Calculated properties

crystal	symmetry	case	method	result
Zn$_{5}$Mg$_{2}$S$_{7}$	R3m	neutral Mg-site vacancy (V$_{Mg}$) (site 2 of 2), vs. pure elements, 42 atoms/cell	r2SCAN	formation energy 6.32 eV
Po6Bi2As4Se3	C2/m	-	PET-MAD-S 1.6+D3(BJ) (machine-learned potential)	bulk modulus 24 GPa